First-principles data

With r²SCAN+rVV10, we obtain for the reaction O-SiH3* + MeOH → O-SiH2(OMe)* + H2 (co-reactant's ligand exchange; following O-H* + SiH3(NiPr2) → O-SiH3* + HNiPr2; the grafted Si is bonded to one O of the surface) on α-cristobalite SiO2(101) with 4.9 single silanols per nm² (1.63 nm² cell) a Si-O distance at the transition state (a bond that the reaction forms) of 1.77 Å, a H-O distance at the transition state (a bond that the reaction forms) of 1.33 Å, a H-H distance at the transition state (a bond that the reaction forms) of 1.04 Å, a O-H distance at the transition state (a bond that the reaction breaks, shorter of two) of 1.09 Å, a O-H distance at the transition state (a bond that the reaction breaks, longer of two) of 1.18 Å and a Si-H distance at the transition state (a bond that the reaction breaks) of 1.78 Å.

With r²SCAN+rVV10, we obtain for the etch step (*Ge)SiBr3 + H2O(g) → *GeH + SiBr3(OH)(g) (H2O breaking the last Si-Ge back bond) on Ge(111) surface with each topmost Ge atom bonded to one H atom (1.25 nm² cell) a Si-O distance at the transition state (a bond that the reaction forms) of 1.78 Å, a Ge-H distance at the transition state (a bond that the reaction forms) of 2.08 Å, a O-H distance at the transition state (a bond that the reaction breaks) of 1.05 Å, a Si-Ge distance at the transition state (a bond that the reaction breaks) of 3.20 Å and a lower bound on the transition state's imaginary frequency of 246 cm-1.

With r²SCAN+rVV10, we obtain for the etch step (*N)2Si(OH)2 + H2O(g) → (*N)Si(OH)3 + *NH (H2O breaking the Si-N back bond; once the site has reacted with 1 H2O; the site also has a dative bond to *NH2) on β-Si₃N₄(0001) with surface group densities of 6.0 nm⁻² for OH and 6.0 nm⁻² for NH (1.50 nm² cell) (remark: the surface is metastable, as it has a lower form) a Si-O distance at the transition state (a bond that the reaction forms) of 1.89 Å, a N-H distance at the transition state (a bond that the reaction forms) of 1.68 Å, a O-H distance at the transition state (a bond that the reaction breaks) of 1.03 Å and a Si-N distance at the transition state (a bond that the reaction breaks) of 2.57 Å.